Calculated properties

crystal, symmetry, case, method, result
Sc3Pt2Sn3, No. 189, "(10-10) surface, d_slab = 19.3 Å", WC, average DOS within approximately ±0.2 eV of the Fermi level 0.505 states/eV per atom
Cu8P, I4/mmm, "(100) surface, 7.6 Å film", LDA, work function Φ 4.80 eV
Zr3V3C, No. 227, "Mo atom occupying a vanadium lattice site (site 1 of 2), substitution level 1/12", r2SCAN, average DOS within approximately ±0.4 eV of the Fermi level 1.131 states/eV per atom
FeCo3Ga2, P4/mmm, "(110) surface, 6.0 Å film", PBEsol, net spin moment 0.86 Bohr magnetons per atom